Computed values

- silicon(IV) oxide (SiO₂) (P6₂22, No. 180): PBE+D3 relative energy E_rel (reference: C2221 structure) -0.21 meV atom⁻¹